Calculated properties

As measured, PbU (phase not stated) has a formation enthalpy of -37.6 kJ/mol, or -0.195 eV/atom (298 K). We ran rVV10 on PbU [Pm-3m] and found that its formation energy is 0.2 eV/atom.

We ran r²SCAN on CaCl6SbTl [P312] and found that its formation energy is -1.6 eV/atom.

We ran r²SCAN+D3(BJ) on CaO8Ti4Zn [Amm2] and found that its formation energy is -3.0 eV/atom.

We ran rev-vdW-DF2 on HfS3TaTe [P3m1] and found that its formation energy is -1.2 eV/atom.

We ran RPA@r²SCAN on InRuScTi [P4mm] and found that its formation energy is -0.5 eV/atom.

When MnPb2Te4 [R-3m] is calculated with vdW-DF-cx (remark: doubtful: it includes the strain energy of another functional's geometry), the formation energy is -0.1 eV/atom.

We ran r²SCAN on Br2Cl2Rb2Zn [I4/mmm] and found that its formation energy is -1.8 eV/atom.

When BiNiO3 [Imma] is calculated with PBEsol (remark: doubtful), the formation energy is -1.1 eV/atom.

We ran HSE06 on BaSr2CaMg4Co4Ge8 [I4/mmm] and found that its formation energy is -0.1 eV/atom.

We ran MS-PBEl on Co4CuIn5 [P4/mmm] (remark: doubtful: it includes the strain energy of another functional's geometry) and found that its formation energy is 0.1 eV/atom.

When C2GaPbSc4 [P-6m2] is calculated with LDA (remark: doubtful: it includes the strain energy of another functional's geometry), the formation energy is -0.6 eV/atom.

When Au6SnTi [C2/m] is calculated with optPBE-vdW, the formation energy is -0.2 eV/atom.

We ran LDA on Ca2CoPt3 [C2/m] (remark: doubtful: it includes the strain energy of another functional's geometry) and found that its formation energy is -0.8 eV/atom.

When CdSe7Zn6 [R3m] is calculated with HSE06, the formation energy is -0.8 eV/atom.

When CuSSeTl [P-4] is calculated with SCAN (remark: doubtful: it includes the strain energy of another functional's geometry), the formation energy is -0.3 eV/atom.

We ran rVV10 on CH3Br [Cmc21] and found that its formation energy is -0.3 eV/atom.